DFT (PBEsol) predicts that BNO4 (I-4) has a computed band-gap energy of 6.39 eV.